Calculated properties

7 atomic layers of N-terminated rocksalt TaN(111) between CsCl-type NiAl(110) leads, listed from the bottom up, matched at 8:11:8 surface cells, strained by up to 2.4%, each crystal's close-packed rows turned from the last one's by 8° then 8°
functional: LAK + Landauer transport
remark: the same calculation in r2SCAN missed its lab check on sharp joins of pure metals; an idealized interface; a layer is distorted or partly rebuilt
Sharvin-corrected specific resistance: 6.87 fΩ m²

gaseous PFBr2, name: dibromofluorophosphine
functional: G0W0@ωB97X-D3(BJ)//ωB97X-D3(BJ)
IE of occupied level 1, numbered from the top with degenerate levels merged: 10.4 eV
IE of occupied level 2, numbered from the top with degenerate levels merged: 10.9 eV
IE of occupied level 3, numbered from the top with degenerate levels merged: 11.3 eV
IE of occupied level 4, numbered from the top with degenerate levels merged: 11.9 eV
IE of occupied level 5, numbered from the top with degenerate levels merged: 12.7 eV
IE of occupied level 6, numbered from the top with degenerate levels merged: 13.6 eV

the reaction AlH(CH3)2* → AlH(CH3)* + CH3* on Al-terminated Al3Ti(110) precovered with 3.6 N(CH3)2 per nm², 1.4 nm² cell
functional: harmonic transition-state theory on RPBE//rev-vdW-DF2
remark: the layer rearranges into a higher form than its reference, and a lower one may exist; the saddle has no imaginary mode on a rigid slab
log₁₀(k_−1/s⁻¹), reverse step, per site with θ = 1 for each reacting adsorbate, T = 300 °C: 6.9

a-In-Ga-O (cation ratio In:Ga = 3:1), O atom (bonded to 3 In; 3.95 Å from the defect) at interstitial H (charge -1; as a hydroxyl; nearest metals In at 2.4 Å, In at 2.6 Å, In at 2.8 Å, In at 2.8 Å and In at 3.5 Å)
functional: r²SCAN
remark: not checked against measurements; a learned potential made the glass; it may ionize in a larger cell; metals trap two of the electrons, and in HSE06 such forms are almost never as stable as charge +1; includes a lasting rearrangement of the glass; without the cell's charged background, about 0.2 eV higher per unit of positive charge; with the core hole its sign may differ
initial-state O 1s core-level shift (CLS) from the mean O binding energy in the defect-free film: 0.08 eV
initial-state chemical shift of the O 1s XPS binding energy from the same atom's defect-free value: 0.44 eV